First-principles data

Compound & Symmetry & System & Theory & Calculated band gap [eV] \\
\hline
L12-ordered CoPt$_3$ & - & - & HSE06 & 0.00 \\
GaAl3SbAs3 & R3m & -1.2% uniaxial strain along [1-100] & HSE06 & 0.97 \\
Nb$_2$Ru & P$\bar{3}$m1 & - & HISS & 0.00 \\
Na2AgBi & Cmcm & - & HISS & 1.00 \\
YNi$_4$Sn & Cmmm & - & HSE06 & 0.00 \\
Hf$_2$SnSe$_6$ & P$\bar{3}$m1 & biaxial ε$_∥$ = +0.5%, (0001) plane & HSE06+D3 & 1.25 \\
ZrMoWO$_8$ & P3m1 & - & RS-DDH & 5.87 \\
MgSbSe$_2$I & C2/m & -0.8% [100] uniaxial strain & LMBJ & 1.68 \\